Computed values

GaLuO3 [R-3c] | r2SCAN | crystal density 7.45 g cm⁻³ | crystal binding energy relative to isolated atoms 5.97 eV/atom [measured: GaLuO3 (phase not stated): density 8.8 g/cm³]
Al2MgSiAs4 [P-42m] | r2SCAN | crystal density 3.65 g cm⁻³ | E_compound − E_competing phases 58 meV per atom | crystal binding energy relative to isolated atoms 3.60 eV/atom
CdCuTi6 [Pm-3] | r2SCAN | crystal density 5.81 g cm⁻³ | E_compound − E_competing phases 71 meV per atom | crystal binding energy relative to isolated atoms 4.14 eV/atom | DOS at EF 0.95 per eV per atom
zinc-blende ZnS | r²SCAN+rVV10 | crystal density 4.18 g cm⁻³ | E_compound − E_competing phases -571 meV per atom | crystal binding energy relative to isolated atoms 3.34 eV/atom [measured: density 4.1 g/cm³ (sphalerite), cohesive energy 609 kJ/mol, or 3.16 eV per atom (zinc blende)]
InRu4Sc3 [Im-3m] | revTPSS | crystal density 8.47 g cm⁻³ | DOS at EF 1.05 per eV per atom
GaZnAgS3 [Cm] | r2SCAN | crystal density 4.49 g cm⁻³ | E_compound − E_competing phases 22 meV per atom | crystal binding energy relative to isolated atoms 3.39 eV/atom
Ga2LiAsSe2 [I-4m2] | r²SCAN+rVV10 | crystal density 4.62 g cm⁻³ | E_compound − E_competing phases 18 meV per atom | crystal binding energy relative to isolated atoms 3.52 eV/atom
Nb12Zr2N [P4mm] | r2SCAN | crystal density 8.22 g cm⁻³ | E_compound − E_competing phases 27 meV per atom | crystal binding energy relative to isolated atoms 6.47 eV/atom | DOS at EF 1.22 per eV per atom
ordered CdSe0.25S0.75 [P-43m] | r2SCAN | crystal density 4.95 g cm⁻³ | E_compound − E_competing phases 7 meV per atom | crystal binding energy relative to isolated atoms 2.75 eV/atom
Ir2RhNi2 [Cmcm] | r2SCAN | crystal density 15.65 g cm⁻³ | E_compound − E_competing phases 77 meV per atom | crystal binding energy relative to isolated atoms 5.74 eV/atom | DOS at EF 1.17 per eV per atom
Be3B2 [R-3c] | r2SCAN | crystal density 2.11 g cm⁻³ | crystal binding energy relative to isolated atoms 4.52 eV/atom | DOS at EF 0.179 per eV per atom
CoS [P63mc] | r2SCAN | crystal density 4.22 g cm⁻³ | E_compound − E_competing phases 23 meV per atom | crystal binding energy relative to isolated atoms 4.33 eV/atom [measured: CoS (P63/mmc): density 5.95 g/cm³, cohesive energy 805 kJ/mol, or 4.17 eV per atom (heats of formation)]
copper(II) hexafluorotitanate [P2/c] | r²SCAN+U+rVV10 | crystal density 3.88 g cm⁻³ | E_compound − E_competing phases 22 meV per atom
X2-yttrium orthosilicate [C2/c] | r2SCAN | crystal density 4.43 g cm⁻³ | E_compound − E_competing phases -36 meV per atom | crystal binding energy relative to isolated atoms 7.04 eV/atom [measured: density 4490 kg/m³ (I2/a setting)]
HBO2 [P21] | r2SCAN | crystal density 2.61 g cm⁻³ | E_compound − E_competing phases 47 meV per atom | crystal binding energy relative to isolated atoms 5.51 eV/atom [measured: HBO2 (metaborite, P-43n): density 2.49 g/cm³ (calculated from X-ray cell)]
FeMnO3 [C2/m] | r²SCAN+U | crystal density 4.67 g cm⁻³ [measured: FeMnO3 (bixbyite, Ia-3): density 5.032 g/cm³ (X-ray)]
TaCOF7 [Cm] | rev-vdW-DF2 | crystal density 3.82 g cm⁻³ | E_compound − E_competing phases 51 meV per atom
silver permanganate [I4_1/a] | r2SCAN | crystal density 5.13 g cm⁻³ | E_compound − E_competing phases 102 meV per atom | crystal binding energy relative to isolated atoms 3.87 eV/atom [measured: AgMnO4 (P21/c): density 4.49 g/cm³ (298 K)]
WV2ZnO6 [R3] | r²SCAN+U | crystal density 6.67 g cm⁻³ | E_compound − E_competing phases 128 meV per atom
TlCs2As3P4 [Pnma] | r²SCAN+rVV10 | crystal density 4.41 g cm⁻³ | E_compound − E_competing phases 21 meV per atom | crystal binding energy relative to isolated atoms 3.08 eV/atom
Tb4FeCr3O12 [P21/c] | r²SCAN+rVV10 | crystal density 7.88 g cm⁻³ | E_compound − E_competing phases 1 meV per atom
Mn2NiAl2B2 [Cmmm] | r2SCAN | crystal density 5.68 g cm⁻³ | E_compound − E_competing phases 25 meV per atom | crystal binding energy relative to isolated atoms 4.86 eV/atom | DOS at EF 0.36 per eV per atom
Zn2MgAs2 [Ibca] | r2SCAN | crystal density 4.77 g cm⁻³ | E_compound − E_competing phases 49 meV per atom | crystal binding energy relative to isolated atoms 2.46 eV/atom
Nb15Si4N21 [P-6m2] | r2SCAN | crystal density 6.92 g cm⁻³
PdCuBrCl3 [Pbam] | r²SCAN+rVV10 | crystal density 4.25 g cm⁻³ | E_compound − E_competing phases 36 meV per atom | crystal binding energy relative to isolated atoms 2.98 eV/atom
RhTe2 [Pnma] | r2SCAN | crystal density 8.16 g cm⁻³ | E_compound − E_competing phases 25 meV per atom | crystal binding energy relative to isolated atoms 3.77 eV/atom | DOS at EF 0.41 per eV per atom [measured: RhTe2 (pyrite, Pa-3): density 8.89 g/cm³ (polycrystal, X-ray density from lattice parameter)]
dibarium nitride [P-6m2] | rev-vdW-DF2 | crystal density 4.75 g cm⁻³ | E_compound − E_competing phases 154 meV per atom | DOS at EF 0.62 per eV per atom
Zn2Ge3O8 [P4_332] | r2SCAN | crystal density 5.71 g cm⁻³ | E_compound − E_competing phases 5 meV per atom | crystal binding energy relative to isolated atoms 4.65 eV/atom [measured: density 5.72 g/cm³ (ordered spinel, X-ray density)]
Lu2PdSi3 [Pmma] | r2SCAN | crystal density 8.16 g cm⁻³ | E_compound − E_competing phases -29 meV per atom | crystal binding energy relative to isolated atoms 5.32 eV/atom | DOS at EF 0.33 per eV per atom
NaK2SbSe2S2 [Fmm2] | r²SCAN+rVV10 | crystal density 3.34 g cm⁻³ | E_compound − E_competing phases 4 meV per atom | crystal binding energy relative to isolated atoms 3.18 eV/atom
KPb2MgZnV3O12 [Cc] | r²SCAN+U | crystal density 5.31 g cm⁻³ | E_compound − E_competing phases 30 meV per atom
BeSi3B21As3 [P1] | r²SCAN+rVV10 | crystal density 3.21 g cm⁻³ | crystal binding energy relative to isolated atoms 5.69 eV/atom | DOS at EF 0.042 per eV per atom